DFT results

Task: estimate the r2SCAN result for Sn4SrAs5 (space group R-3m, No. 166).
Answer: mean atomic volume 24.9 Å3/atom